At the rev-vdW-DF2 level, the surface reaction NO(ads) → N(ads) + O(ads) on Al-terminated Al$_{3}$Ti(110) shows a transition-state N–O bond length for the bond being broken of 1.64 angstrom, a transition-state imaginary-mode wavenumber with immobile slab atoms, sign dropped of 475 1/cm, a net adsorbate charge at the transition state from Bader analysis of -2.54 e and a ZPE correction to E$_{a}$,fwd of -0.04 eV.